Calculated properties

| Compound | Symmetry | Case | Functional | Remark | Result |
|---|---|---|---|---|---|
| hexagonal close-packed ruthenium | - | $\mathrm{C_{i}}$ diffusion, path: the lowest for long-range travel along one line | RPBE | a rival form or path lies close; the same calculation in PBEsol missed its lab check | migration volume (positive if pressure raises the barrier) 2.3 Å³; slope of the migration barrier with tensile biaxial strain in the (001) plane -249 meV/%; slope of the migration barrier with tensile strain under uniaxial stress along [100] -93 meV/% |
| vapor-phase ligand metathesis of RhCl(PF₃)₂ with AlH₃ giving RhH(PF₃)₂ and AlH₂Cl | - | - | ωB97X-D3(BJ) | - | Rh-Cl distance (reacting bond in the first reactant) 2.26 Å; Rh-Cl Mayer bond order (reacting bond in the first reactant) 0.86; Hirshfeld charge on the Rh in the first reactant 0.13 e; Al-H distance (reacting bond in the second reactant) 1.59 Å; Al-H Mayer bond order (reacting bond in the second reactant) 0.95; Hirshfeld charge on the Al in the second reactant 0.49 e |
| dissociation of adsorbed MoO$_{2}$Br into MoOBr* and O* on Si-terminated t-MoSi$_{2}$(112) (tetragonal) | - | - | harmonic transition-state theory on rev-vdW-DF2 | this method missed its lab check on barriers | log10 of the backward rate constant in s⁻¹ (300 °C, per site at unit coverages) 3.4 |
| CH$_{3}$NH_ads → CH$_{2}$NH_ads + H_ads on aluminum-terminated Al$_{3}$Ti(110) | - | - | harmonic transition-state theory on r²SCAN+rVV10//rev-vdW-DF2 | the same calculation in rev-vdW-DF2 missed its lab check on barriers | log10 of the forward rate constant in s⁻¹ (200 °C) -2.3; log10 of the forward rate constant in s⁻¹ (300 °C) 0.2; log10 of the forward rate constant in s⁻¹ (400 °C) 2.1; log10 of the backward rate constant in s⁻¹ (300 °C, per site at unit coverages) 8.0 |
| CuAu | P4/mmm | coherent twin boundary on (111) | RPBE on r²SCAN geometries | not checked against measurements | fault energy 6.5 mJ/m² |
| wurtzite ZnO | P63mc | Au on Zn's site, charge -1, Au relaxed off the site, no free-carrier scattering, 1e20 defects/cm³ | HSE06 (partly with r²SCAN force constants) + T-matrix and Boltzmann transport | the same calculation in r2SCAN missed its lab check on dopants that give free carriers; the defect's scattering is probably a little low; the longest shear waves are probably too slow | mean phonon-defect scattering rate (0.5 THz) 0.099 ns⁻¹; mean phonon-defect scattering rate (1 THz) 2.5 ns⁻¹ |
| 4-atom Pd nanocluster on adsorbate-free beta-Mo$_{2}$N(001) | - | lowest-energy structure found, unreacted with the surface | DFT (PBEsol) | the same calculation in r2SCAN+rVV10 missed its lab check; rests on an intact structure that is metastable against reacting with the surface | energy to split into adsorbed clusters of 2 and 2 atoms 1.58 eV |
| amorphous phase of InGaZnO$_{4}$ (3 K/ps quench) | - | O atom (bonded to 1 In and 3 Zn; 2.92 Å from the defect) at an O vacancy holding one H (charge -1; as H on metal; the missing O was bonded to 3 In; nearest metals In at 1.9 Å, In at 1.9 Å, In at 2.0 Å, Zn at 2.9 Å and Ga at 3.5 Å) | r2SCAN meta-GGA | such values missed their lab check; a learned potential made the glass; metals trap two of the electrons, and in HSE06 such forms are almost never as stable as charge +1; includes a lasting rearrangement of the glass | quadrupole coupling C_Q of ¹⁷O -2.31 MHz; field-gradient asymmetry η 0.78 |
| the reaction CH3NH2* → CH3* + NH2* on Mo(110) | - | - | rev-vdW-DF2 | not checked against measurements | reaction energy (each species adsorbed separately) -1.22 eV |
| amorphous HfO2 and amorphous SiO2 between TiN(001) electrodes with 1.7 more O per nm² | - | added F atom (bonded to 1 Si at 1.63 Å and 1 Ti at 2.23 Å with an angle of 158°; 2.1 Å into the amorphous SiO2 from the electrode's outer plane) at F on O's site (2.1 Å into the amorphous SiO2 from the electrode's outer plane) in a stack | LAK ΔSCF on r²SCAN geometries | atoms' shifts narrowly missed their lab check; one small model of the interface; the oxide's binding energies are probably too high | core-level F 1s binding energy (from the Fermi level, calibrated to one measured line) 687.78 eV |
| ordered PbZr$_{0.5}$Ti$_{0.5}$O$_{3}$ | #160 | Bi dopant on a Pb site, lattice site of multiplicity 3 and Wyckoff letter a, bonded to 9 O, bond lengths averaging 2.77 Å | r2SCAN meta-GGA | a lower state may be missing | unpaired electrons (charge +3) 0.0; unpaired electrons (charge +1) 0.0; unpaired electrons (charge 0) 1; unpaired electrons (charge -1) 0.0 |
| the Lu vacancy on Al/Lu-terminated L12 Al3Lu(100) | - | ideal cut, lowest-energy termination | r2SCAN meta-GGA | not checked against measurements; uses lower magnetic states in which it wasn't relaxed | magnitude of the saddle's imaginary frequency 2.9 THz |
| Pt$_{5}$InAs (platinum indium arsenide) | #123 | cell and coordinates from the r²SCAN meta-GGA | PBEsol + Boltzmann transport with a constant mean free path | not checked against measurements | transverse orbital magnetoresistance Δρ/ρ (averaged over three axes, with field times mean free path at 100 T nm) 1.6 %; transverse orbital magnetoresistance Δρ/ρ (averaged over three axes, with field times mean free path at 1000 T nm) 47 %; longitudinal orbital magnetoresistance Δρ/ρ (averaged over three axes, with field times mean free path at 100 T nm) 0.42 %; longitudinal orbital magnetoresistance Δρ/ρ (averaged over three axes, with field times mean free path at 1000 T nm) 12 % |
| clean silicon (001) surface with a 2×1 reconstruction | - | reaction H2O(g) → OH* + H* (dissociative adsorption) at the two atoms of one dimer (bare Si and bare Si), 2.36 nm² surface cell | transition-state theory on r²SCAN+rVV10 | this method missed its lab check on barriers | log10 of the rate of crossing the barrier in s⁻¹ (from the gas at 1 Torr, per free site, 1000 °C) 4.8; log10 of the rate constant of crossing the barrier in s⁻¹ (from the adsorbed state, 400 °C) 10.9; log10 of the rate constant of crossing the barrier in s⁻¹ (from the adsorbed state, 600 °C) 11.3; log10 of the rate constant of crossing the barrier in s⁻¹ (from the adsorbed state, 800 °C) 11.6; log10 of the rate constant of crossing the barrier in s⁻¹ (from the adsorbed state, 1000 °C) 11.7 |
| free pair of neutral barium and platinum atoms | - | lowest state found, positive when the dipole vector (− to +) points toward Pt | scalar-relativistic r²SCAN | - | dipole moment (0.4 Å apart) -2.45 D; dipole moment (0.45 Å apart) -3.49 D; dipole moment (0.5 Å apart) -1.28 D; dipole moment (0.6 Å apart) -3.34 D; dipole moment (0.7 Å apart) -2.34 D; dipole moment (0.8 Å apart) 0.97 D |
| a-InZnO (In:Zn = 1:1) | - | O atom (bonded to 1 In and 3 Zn; 3.65 Å from the defect) at an O vacancy holding two H (charge +2; as one H on metal and a hydroxyl; the missing O was bonded to 2 In and 1 Zn; nearest metals Zn at 1.9 Å, In at 2.0 Å, In at 2.3 Å, In at 3.2 Å and In at 3.4 Å) | r2SCAN meta-GGA | such values missed their lab check; a learned potential made the glass | quadrupole coupling C_Q of ¹⁷O 2.38 MHz; field-gradient asymmetry η 0.33 |
| HfZrO4 | Pc | F on O's site, polar orthorhombic phase, Hf and Zr in alternate (001) planes, charge 0, spin 1/2, on the O site with 1 Hf and 2 Zr at a mean 2.11 Å, about C1 symmetry, nucleus: Hf with 7 O at 2.04 to 2.27 Å, 3.49 Å from the atom with the most spin | DD-PBE0 on HSE06 geometries | hardly checked against measurements for such a metal; the isotropic part lacks core polarization | isotropic ¹⁷⁷Hf hyperfine coupling a 6.97 MHz; axial ¹⁷⁷Hf hyperfine coupling b (A∥ = a + 2b) -0.37 MHz |
| 3C-SiC (F-43m) with B on 0.926% of the C sites (4.5×10²⁰ cm⁻³) | - | periodic array of neutral dopants, at the undoped r2SCAN lattice, no spin-orbit coupling | r2SCAN meta-GGA | not checked against measurements; its carriers are neither clearly free nor bound | magnetic moment per dopant 0.71 μB; magnetic moment on B 0.09 μB; magnetic moment on B's neighbors 0.06 μB |
| TiSi(210) slab (bulk axes b < c < a) with a layer of I adatoms on its Si-terminated surface | - | surface cell area 0.97 nm² | RPBE//rev-vdW-DF2 | not checked against measurements | mean formation energy per adsorbate (1.0 per nm², against I2(g)) -1.09 eV; mean formation energy per adsorbate (3.1 per nm², against I2(g)) -1.11 eV; mean formation energy per adsorbate (4.1 per nm², against I2(g)) -1.11 eV; mean formation energy per adsorbate (5.1 per nm², against I2(g)) -1.01 eV; mean formation energy per adsorbate (6.2 per nm², against I2(g)) -0.92 eV; mean formation energy per adsorbate (7.2 per nm², against I2(g)) -0.85 eV |
| an adlayer of CO on Si-terminated tetragonal WSi2(112) | - | 1.24 nm² cell | optB88-vdW//rev-vdW-DF2 | not checked against measurements; the surface itself rearranges; at best metastable in rev-vdW-DF2 | mean adsorption energy per adsorbate (negative if bound) (8.0 per nm²) -0.78 eV; mean adsorption energy per adsorbate (negative if bound) (12.1 per nm²) -0.58 eV |
| amorphous InGaZnO_x (In/Ga/Zn molar ratio 2/2/1) | - | O atom (bonded to 1 In, 2 Ga and 1 Zn at 1.82 to 2.31 Å), no defects, quench #6 | HSE06 on r²SCAN geometries | such values missed their lab check; a learned potential made the glass; the sign means little, as η is near 1 | quadrupole coupling C_Q of ¹⁷O 2.53 MHz |
| t-HfO$_{2}$ (112) slab in vacuum (P42/nmc, 8 cation layers) | - | hkl relative to a 3.6 Å × 3.6 Å × 5.2 Å cell, unpassivated | LDA on r²SCAN+rVV10 geometries | not checked against measurements; it may have no barrier to the lower form; only metastable | surface energy (mean of both faces) 1.91 J/m2; energy relative to the bulk monoclinic (P21/c) phase 657.2 meV per cation; magnitude of the difference between its faces' vacuum levels 0.02 eV |
| free pair of neutral phosphorus and platinum atoms | - | zero of energy at infinitely separated atoms, lowest electronic state obtained | scalar-relativistic LDA | not checked against measurements | interaction energy (0.25 Å apart) 10794.9 eV; interaction energy (0.3 Å apart) 6898.0 eV; interaction energy (0.35 Å apart) 4630.6 eV; interaction energy (0.4 Å apart) 3215.0 eV; interaction energy (0.45 Å apart) 2277.0 eV; interaction energy (0.5 Å apart) 1642.3 eV |
| subsurface hydrogen occupying an interstitial position in Cu(111) | - | H coverage 15.8 atoms/nm² (8 per cell), most weakly bound atom at its most stable subsurface site within 2.15 Å of the surface, the rest staying adsorbed | rev-vdW-DF2 | metastable, as a structure with another adatom moved lies lower | vibrational frequency of H in the fixed host (lowest of three modes) 647 cm⁻¹; vibrational frequency of H in the fixed host (middle of three modes) 801 cm⁻¹; vibrational frequency of H in the fixed host (highest of three modes) 825 cm⁻¹ |